According to GFN1-xTB (tight binding), In3P2As [Pmn2_1, No. 31] has an incompressibility of 62 GPa.

According to GGA-PBEsol, Zn2BeMgS4 [R3m, No. 160] has an incompressibility of 75 GPa.

At the MACE-MPA-0 (machine-learned potential) level, ZnLaSi [I4_1md, No. 109] shows an incompressibility of 67 GPa.

At the GGA-PBEsol level, Pt3Nb [Pm-3m, No. 221] shows an incompressibility of 281 GPa.

According to PET-MAD-S 1.6 (machine-learned potential), Al2In3PAs4 [R3m, No. 160] has an incompressibility of 63 GPa.

At the PET-OMat-S (machine-learned potential) level, CoCu2SiS4 [Pc, No. 7] (remark: not the ground state) shows an incompressibility of 77 GPa.

According to MACE-MPA-0 (machine-learned potential), NiRu2 [I4/mmm, No. 139] has an incompressibility of 251 GPa.

According to MACE-MPA-0 (machine-learned potential), WMoVS4 [Cm, No. 8] (remark: not the ground state) has an incompressibility of 100 GPa.

According to GGA-PBEsol, SnNiPtSc [F-43m, No. 216] has an incompressibility of 154 GPa.

At the GGA-PBEsol level, SrPbSe2 [P4/mmm] shows an incompressibility of 50 GPa.

At the PET-MAD-S 1.6 (machine-learned potential) level, CuAg5 [P-3m1, No. 164] shows an incompressibility of 95 GPa.

At the GGA-PBEsol level, RbB2NbO6 [R-3, No. 148] shows an incompressibility of 50 GPa.